First-principles data

amorphous MoO₃ with an OH density of 4.1 nm⁻², as a model of native Mo oxide, MoCl5 adsorbed on a full inhibitor layer of bis(dimethylamino)dimethylsilane (bound by SiMe2(NMe2)2 + H* → SiC4H12N* + C2H7N; 2.0 per nm²), less one molecule per cell,, lateral cell area: 1.46 nm²; r2SCAN+rVV10 (remark: it binds more strongly between the inhibitors; one patch of a glass that a learned potential made); d_min(Cl_molecule–H_surface): 2.22 Å; d_min(Cl_molecule–Mo_surface): 2.59 Å; d_min(Mo_molecule–O_surface): 1.89 Å; z(Mo, precursor) − z(top heavy atom, undisturbed layer): -0.4 Å; q_Bader of the adsorbed molecule: -0.21 e
alpha-cristobalite SiO₂(101) with 4.9 surface hydroxyls per nm² present as single silanols, MoCl5 adsorbed on a full inhibitor layer of (dimethylamino)trimethylsilane (bound by SiMe3(NMe2) + H* → SiC3H9* + C2H7N; 2.5 per nm²), less one molecule per cell,, lateral cell area: 1.63 nm²; r2SCAN+rVV10; d_min(Cl_molecule–H_surface): 2.26 Å; z(Mo, precursor) − z(top heavy atom, undisturbed layer): 0.3 Å; q_Bader of the adsorbed molecule: 0.01 e